DFT results

The band of the O-H stretch of weakly hydrogen-bonded OH bonded to Si (3 modes per cell) at the reacting site after the step O-MoCl4* + BEt3 → O-MoEtCl3* + BEt2Cl (earlier: MoCl5 binds at O-H and loses Cl as HCl) on α-cristobalite SiO2(101) surface with 4.9 single silanol groups per nm² (lateral cell size 1.6 nm²) was studied in r2SCAN+rVV10 (remark: not checked against measurements; the product may have lower forms), where its infrared band strength per cell for out-of-plane polarisation equals 210 km/mol.

The band of the O-H stretch of OH bonded to two Al (mixed with the O-H stretch of weakly hydrogen-bonded OH bonded to two Al; one mode per cell) at the reacting site before the step O-H* + (O)2MoF4* → (O)3MoF3* + HF (earlier: MoF6 binds at O-H and loses F as HF, then the grafted group loses F as HF to another O-H) on surface-hydroxylated α-Al2O3(0001) with bridge-bonded OH at an areal density of 15.3 nm⁻² (lateral cell size 1.4 nm²) was studied in DFT (PBEsol) (remark: not checked against measurements; rough, from few k-points), where its in-plane IR intensity per cell (x + y) equals 16 km/mol.

Within r2SCAN+rVV10, the band of the rock of CH3 bonded to C (mixed with the twist of CH2 bonded to C and S; the higher in wavenumber of 2 such; one mode per cell) at the reacting site after the step EtSH → SEt* + H* (EtSH dissociates at a bond to H) on pristine Mo(110) slab (lateral cell size 1.1 nm²) (remark: not checked against measurements; the product may have lower forms) is found to have an infrared band strength per cell for out-of-plane polarisation of 0.8 km/mol.

Within r2SCAN+rVV10, the band of the rock of CH3 bonded to N (the highest in wavenumber of 3 such; one mode per cell) at the reacting site after the step SiMe3* → SiMe2* + Me* (earlier: SiMe3(NMe2) dissociates at its bond to NMe2) on bare Ir(111) (1.0 nm² cell) (remark: not checked against measurements; the product may have lower forms) is found to have an infrared band strength per cell for out-of-plane polarisation of 0.7 km/mol.

Within DFT (PBEsol), the band of the antisymmetric deformation of CH3 bonded to C (2 modes per cell) at the reacting site after the step Si-H* + Ru(EtCp)(dmpd) → Si-Ru(EtCp)* + Hdmpd (dmpd = 2,4-dimethylpentadienyl) on H/Si(100)-(2×1) at 1 ML coverage (one H on each dimerized Si) (lateral cell size 1.2 nm²) (remark: not checked against measurements; the product may have lower forms) is found to have an infrared band strength per cell for out-of-plane polarisation of 1.5 km/mol.

Within DFT (PBEsol), the band of the torsion of OH bonded to Ga (one mode per cell) at the reacting site before the step O-HfCl3* + H2O → O-HfCl2(OH)* + HCl (earlier: HfCl4 binds at O-H and loses Cl as HCl) on amorphous InGaZnO4 with a surface OH density of 6.9 nm⁻² (lateral cell size 1.2 nm²) (remark: not checked against measurements; one small patch, and a learned potential made the glass; other bonds also changed, which the equation doesn't show; rough, from few k-points) is found to have an in-plane IR intensity per cell (x + y) of 0.7 km/mol.

The band of the bend of OH bonded to two Hf (the higher in wavenumber of 2 such; 3 modes per cell) at the reacting site before the step O-H* + TiCl4 → O-TiCl3* + HCl on hydroxylated m-HfO2(-111) with 2.3 terminal and 2.3 bridging OH groups per nm² (lateral cell size 1.3 nm²) was studied in DFT (PBEsol) (remark: not checked against measurements), where its infrared band strength per cell for out-of-plane polarisation equals 1.4 km/mol.

Within DFT (PBEsol), the band of the C-O stretch of O bonded to C and two W (the higher in wavenumber of 2 such; one mode per cell) at the reacting site after the step Mo(CO)6 → Mo(CO)5* + CO* on pristine W(110) slab (lateral cell size 1.1 nm²) (remark: not checked against measurements; the product may have lower forms) is found to have an infrared band strength per cell for out-of-plane polarisation of 5.9 km/mol.

Within rev-vdW-DF2, the band of the torsion of CH3 bonded to C (the lower in wavenumber of 2 such; one mode per cell) at the reacting site after the step SiH3(NiPr2) → SiH3* + NiPr2* on bare Ru(0001) (1.0 nm² cell) (remark: not checked against measurements; the product may have lower forms) is found to have an infrared band strength per cell for out-of-plane polarisation of 0.4 km/mol.

The band of the N-C stretch of CH3 bonded to N (mixed with the C-C stretch of CH3 bonded to C; the 3rd highest in wavenumber of 3 such; 3 modes per cell) at the reacting site after the step Hf(NEtMe)4 → Hf(NEtMe)3* + NEtMe* on clean p(2×2)-reconstructed Ge(100) surface with asymmetric dimers (lateral cell size 1.3 nm²) was studied in r2SCAN+rVV10 (remark: not checked against measurements; the product may have lower forms), where its infrared band strength per cell for out-of-plane polarisation equals 16 km/mol.

The band of the rock of CH3 bonded to C (mixed with the wag of CH2 bonded to C and Zn; the 2nd highest in wavenumber of 4 such; one mode per cell) at the reacting site after the step ZnEt2 → ZnEt* + Et* on pristine Rh(111) slab (lateral cell size 1.0 nm²) was studied in r2SCAN+rVV10 (remark: not checked against measurements; the product may have lower forms), where its infrared band strength per cell for out-of-plane polarisation equals 50 km/mol.

Within DFT (PBEsol), the band of the antisymmetric Si-C stretch of CH3 bonded to Si (mixed with the rock of CH3 bonded to Si; 2 modes per cell) at the reacting site after the step O-H* + SiMe3(NMe2) → O-SiMe3* + HNMe2 on hydroxylated wurtzite ZnO(0001), with 5.6 bridging OH per nm² (1.1 nm² cell) (remark: not checked against measurements; the slab has an unscreened polarization field; the product may have lower forms; rough, from few k-points) is found to have an in-plane IR intensity per cell (x + y) of 10 km/mol.

Within r2SCAN+rVV10, the band of the rock of CH3 bonded to Si (mixed with the rock of CH3 bonded to Al and Si; the 2nd highest in wavenumber of 3 such; 2 modes per cell) at the reacting site after the step SiMe3(NMe2) → SiMe3* + NMe2* on bare AlN(10-10) (0.9 nm² cell) (remark: not checked against measurements; the product may have lower forms) is found to have an infrared band strength per cell for out-of-plane polarisation of 0.7 km/mol.

Within DFT (PBEsol), the band of the C-C stretch of CH bonded to two C and Ru (mixed with the bend of CH bonded to two C and Ru; 2 modes per cell) at the reacting site after the step N-H* + Ru(EtCp)(dmpd) → N-Ru(EtCp)* + Hdmpd (dmpd = 2,4-dimethylpentadienyl) on NH2/NH-terminated β-Si3N4(0001) (6.0 NH2 nm⁻², 6.0 NH nm⁻²) (lateral cell size 1.5 nm²) (remark: not checked against measurements; the product may have lower forms) is found to have an infrared band strength per cell for out-of-plane polarisation of 1.0 km/mol.

Within rev-vdW-DF2, the band of the O-H stretch of weakly hydrogen-bonded OH bonded to two Zr (one mode per cell) at the reacting site after the step O-H* + MoO2Cl2 → O-MoO2Cl* + HCl on ZrO2(001) (monoclinic, hydroxylated, 7.5 bridging OH/nm²) (lateral cell size 1.1 nm²) (remark: not checked against measurements; the product may have lower forms) is found to have an infrared band strength per cell for out-of-plane polarisation of 36 km/mol.